DFT results

Ag2CdSiS4 [Pc] / HSE06 with spin-orbit coupling / E_g,dir − E_g (HSE06+SOC) 0.06 eV / HSE06 energy gap without minus with spin-orbit interaction 0.01 eV
spinel Y2MgTe4 / HSE06 with spin-orbit coupling / E_g,dir − E_g (HSE06+SOC) 0.00 eV / HSE06 energy gap without minus with spin-orbit interaction 0.31 eV
FeSi-type RuSi / HSE06 with spin-orbit coupling / E_g,dir − E_g (HSE06+SOC) 0.09 eV / HSE06 energy gap without minus with spin-orbit interaction 0.10 eV
Sr3Ta6Si4O26 [P-62m] / HSE06 with spin-orbit coupling / E_g,dir − E_g (HSE06+SOC) 0.00 eV / HSE06 energy gap without minus with spin-orbit interaction 0.02 eV